First-principles data

La-Cu-Zn compound La8CuZn2 (C2/m); r2SCAN; bulk modulus 35 GPa
Zr-Fe-Ir compound Zr2FeIr3 (R-3m); r2SCAN; bulk modulus 228 GPa
Nb5VRu4 (C2/m); r2SCAN; bulk modulus 227 GPa
BaPt2Cu3 (P6/mmm); r2SCAN; bulk modulus 111 GPa
rubidium bismuth fluoride RbBiF6 (R-3); r2SCAN; bulk modulus 17 GPa
titanium niobium oxide TiNbO4 (C2/m); r2SCAN+U; bulk modulus 166 GPa
Sr2CrPd3As4 (P-4m2); r2SCAN; bulk modulus 87 GPa
VMnP (Pnma); r2SCAN; bulk modulus 180 GPa
Zr-Ti-Ga compound ZrTi2Ga4 (I4/mmm); r2SCAN; bulk modulus 124 GPa
Eu2GeB2O8 (Pbcn); r2SCAN; bulk modulus 133 GPa
Er-Cu-Sn compound Er3Cu4Sn4 (C2/m); r2SCAN; bulk modulus 93 GPa
Sn4TeSeS2 (P2/m); r2SCAN+rVV10; bulk modulus 55 GPa